Simulation summary

formula & space group & functional & density of states within about 0.4 eV of the Fermi level [states/eV per atom] \\
\hline
La$_{3}$Zn$_{2}$Ga & P4/mmm, #123 & AM05 & 0.933 \\